gaseous BCl2(AsH3), name: (arsine)dichloroboron | r²SCAN-D4//ωB97X-D3(BJ) (remark: not checked against measurements) | vertical IE 6.69 eV | first adiabatic ionization energy 6.16 eV | vertical electron affinity 0.18 eV | AEA 1.00 eV | E(neutral) − E(anion) at the anion's equilibrium geometry 1.91 eV
OH-terminated amorphous Al2O3 (7.2 OH nm⁻²), reaction [C4H7O2]* + MoCl5 → Cl* + [C4H7O2]MoCl4* at a full inhibitor layer of butanoic acid (bound by nPrCOOH + OH* → C4H7O2* + H2O; 4.5 per nm²), less one molecule per cell,, supercell area of 1.11 nm² | r²SCAN+rVV10 (remark: an unconfirmed saddle; one patch of a glass that a learned potential made; the reference layer relaxed to a lower form; the slab has a lower form) | QTAIM charge of the reacting Al atom at the transition state 2.59 e | QTAIM charge of the reacting O atom at the transition state -1.30 e | QTAIM charge of the reacting Mo atom at the transition state 2.07 e | QTAIM charge of the reacting Cl atom at the transition state -0.77 e
TiN in Fm-3m, no. 225, Al impurity, element-rich limits at μi = μi(pure element) or where a vacancy formation energy reaches zero, other compounds neglected | optB86b-vdW on r²SCAN geometries (remark: the same calculation in r2SCAN missed its lab check) | activation energy for Ti-vacancy-mediated diffusion at equilibrium under Ti-rich conditions, referenced to the most stable site 6.20 eV | activation energy for N-vacancy-mediated diffusion at equilibrium under Ti-rich conditions, referenced to the most stable site 7.12 eV | activation energy for Ti-vacancy-mediated diffusion at equilibrium under N-rich conditions, referenced to the most stable site 3.69 eV | activation energy for N-vacancy-mediated diffusion at equilibrium under N-rich conditions, referenced to the most stable site 14.67 eV
gas-phase reaction ZrCl3(O2CH) → ZrHCl3 + CO2 | r²SCAN-D4//PBE0-D3(BJ) (remark: not checked against measurements; the saddle lies below the separated products) | enthalpy of activation at 298 K (one step) 163.6 kJ/mol
one Ni atom on a free-standing trigonal-prismatic (1H) TaS2 monolayer missing one S atom from its upper face | r²SCAN+rVV10 on rev-vdW-DF2 geometries (remark: not checked against measurements; noisy, as this method makes the sheet falsely magnetic) | permeation barrier through the sheet from the upper side, relative to the adsorption site where the atom lands 1.69 eV | activation energy for passing through the sheet from below, starting from the landing site 2.24 eV | energy barrier for passing through the monolayer from its lowest-energy site 2.24 eV
calcium and germanium co-doped AlN, rocksalt phase, at 12.5% and 12.5% of the cation sites, respectively, zero pressure, one Al36Ca6Ge6N48 SQS | LDA (remark: not checked against measurements) | lattice parameter a 4.141 Å
β-Si3N4(0001) with 6.0 F and 6.0 NH per nm², after adsorbing 2.7 HF per nm², 1.50 nm² cell | rev-vdW-DF2//r²SCAN+rVV10 (remark: a rebuilt layer, which a real surface needn't reach) | vacuum-level shift ΔE_vac from the unmodified surface, with the slab-interior potential as reference -0.03 eV
amorphous mixed oxide of indium, gallium and zinc in the atomic proportions 2:1:1, O atom (neighbours In at 2.06 Å (which has 5 O), In at 2.10 Å (5 O), In at 2.13 Å (6 O); 2.87 Å from the defect) at an O vacancy holding one H (charge -1; as H on metal; the missing O was bonded to 3 In and 1 Ga; nearest metals In at 1.8 Å, In at 2.4 Å, Ga at 2.6 Å, In at 3.5 Å and In at 3.6 Å) | r²SCAN ΔSCF (remark: not checked against measurements; a learned potential made the glass; it may ionize in a larger cell; metals trap two of the electrons, and in HSE06 such forms are almost never as stable as charge +1; includes a lasting rearrangement of the glass; without the cell's charged background, about 0.2 eV higher per unit of positive charge) | O 1s BE shift vs. mean O BE of the defect-free film -0.47 eV
isolated system of one neutral fluorine atom and one neutral lanthanum atom, zero of energy at infinitely separated atoms, lowest electronic state obtained | scalar-relativistic ωB97M-V (remark: not checked against measurements) | V(r = 0.2 Å) 9013.0 eV | V(r = 0.25 Å) 5536.0 eV | V(r = 0.3 Å) 3662.0 eV | V(r = 0.4 Å) 1800.3 eV | V(r = 0.45 Å) 1294.5 eV | V(r = 0.5 Å) 950.5 eV
gaseous Et2S, name: diethyl sulfide | ωB97M-V without VV10//ωB97X-D3(BJ) (remark: not checked against measurements) | static isotropic electronic polarizability α_iso 11.0 Å³
NH2NH adsorbed on the Ir(111) surface with 1.9 preadsorbed acetylacetonate ligands per nm², 1.61 nm² cell, acac: acetylacetonate | r²SCAN+rVV10//rev-vdW-DF2 (remark: the same calculation in rev-vdW-DF2 missed its lab check on clean surfaces) | formation energy relative to NH3(g) and H2(g) 0.64 eV
amorphous form of InGaZnO4, O atom (bonded to 2 In, 1 Ga and 1 Zn; 2.76 Å from the defect) at an O vacancy holding two H (charge 0; as two H on metals; the missing O was bonded to 2 Ga and 1 Zn; nearest metals Ga at 1.9 Å, Zn at 2.1 Å, Ga at 2.5 Å, Ga at 3.1 Å and Zn at 3.4 Å) | r2SCAN (remark: such values missed their lab check; a learned potential made the glass) | NQCC C_Q for ¹⁷O 2.09 MHz | ηQ 0.71
AlN, Ag interstitial, optimal growth conditions for doping, Ag at 0 eV on a chemical-potential scale where the pure element is 0 | r²SCAN with HSE06 band edges (remark: a lower state may be missing; not checked against measurements) | charge-state +1 formation energy (EF at the VB maximum) 4.96 eV | charge-state -1 formation energy (EF at the VB maximum) 14.89 eV | charge-state -2 formation energy (EF at the VB maximum) 20.93 eV | charge-state -3 formation energy (EF at the VB maximum) 27.09 eV | defect formation energy at mid-gap 7.76 eV
dissociative electron ionisation of isolated Rh(C2H4) (products: Rh, C2H4⁺, 2 e⁻) | CCSD(T)//ωB97X-D3(BJ) (remark: not checked against measurements; a ground state's spin is unsure; an atom's spin-orbit lowering may be too small) | thermochemical threshold Eth(0 K) 12.25 eV
3-atom Co cluster on the Ag(111) surface, lowest-energy isomer identified, without surface reaction | RPBE (remark: the same calculation in r2SCAN+rVV10 missed its lab check) | island binding energy per atom with respect to well-separated adatoms (> 0 if bound) 0.64 eV | energy to remove one atom from the cluster as an isolated adatom 1.22 eV | E/atom above the bulk metal 1.84 eV | energy released per atom on forming the adsorbed cluster from free gas-phase atoms (positive if exothermic) 2.51 eV
gas-phase reaction Al(SiH3)Cl2 → Al(SiH3)Cl + Cl | PBE0-D3(BJ) (remark: not checked against measurements) | bond dissociation enthalpy at 298 K 473.6 kJ/mol | molar reaction entropy Δ_rS_m at 298 K and 1 bar 148 J/(mol K)
amorphous gallium-zinc oxide (1:5 Ga:Zn), O atom (bonded to 1 Ga and 2 Zn; 3.26 Å from the defect) at an O vacancy (charge 0; the missing O was bonded to 1 Ga and 2 Zn; nearest metals Ga at 1.6 Å, Zn at 1.6 Å, Zn at 1.7 Å, Zn at 3.2 Å and Ga at 3.3 Å) | LAK on r²SCAN geometries (remark: such values missed their lab check; a learned potential made the glass; the sign means little, as η is near 1) | NQCC C_Q for ¹⁷O 4.46 MHz
antiparallel-stacked PtS2 bilayer (interlayer sliding, AbC AcB → AbC BaC), strain: -4% biaxial, stacking order: bottom → top, anions: uppercase | rev-vdW-DF2 (remark: the same calculation in r2SCAN+rVV10 missed its lab check; sensitive to the choice of valence shells) | shear domain wall width (Frenkel-Kontorova model) 3.08 nm
baddeleyite-type HfO2, substitutional F on the O site, O site in a shell of 3 Hf, mean radius 2.08 Å, charge states +1 and 0 with net moments of 0 μB and 1 μB respectively | DD-r²SCAN (remark: from an extrapolated curve; such values missed their lab check) | structural relaxation energy of the q = 0 state from the atomic positions of the q = +1 state 0.86 eV | HR factor, q = 0, starting at the q = +1 geometry 22
CH3OH(ad) → CH3O(ad) + H(ad) on β-Mo2N(001) (Mo/N-terminated) | harmonic transition-state theory on rev-vdW-DF2 (remark: this method missed its lab check on barriers) | log10(k1/s⁻¹), forward step, T = 200 °C 9.1 | log10(k1/s⁻¹), forward step, T = 300 °C 9.7 | log10(k1/s⁻¹), forward step, T = 400 °C 10.2 | log10 of the reverse rate coefficient in s⁻¹ per surface site at 300 °C, for unit coverages of the reacting species 2.1 | log10 of the reaction probability per gas-surface collision at 300 °C 0.0
tungstenite (WS2) in P63/mmc, no. 194, Ar interstitial | r²SCAN+rVV10 | net atomic charge of Ar from Bader analysis, defect charge state 0 -0.01 e
one excess Cu atom in hydrogenated a-SiCN at 39 at.% H, charge state +2, EF at midgap, averaged over the lowest-energy site of each cell | r2SCAN (remark: not checked against measurements; the glass is a bond-switching model; an electronic state is unsure; the glass settled further in some cells) | solution energy referenced to bulk Cu 4.62 eV | dissolution energy with respect to a free Cu atom 0.72 eV
hcp Ru (10-13)[1-210] symmetric tilt grain boundary containing W, 1 solute atom per 0.67 nm² | r2SCAN (remark: not checked against measurements; the host has moments that may be an artifact) | free-surface segregation energy, ΔE_seg^FS, relative to substitutional solute in bulk Ru, with the solute where cleavage leaves it (negative = segregation favored) 0.29 eV
gas-phase reaction CH2CHCCH → CHCHCCH + H | CCSD(T)//PBE0-D3(BJ) (remark: not checked against measurements) | enthalpy of reaction at 298 K 471.6 kJ/mol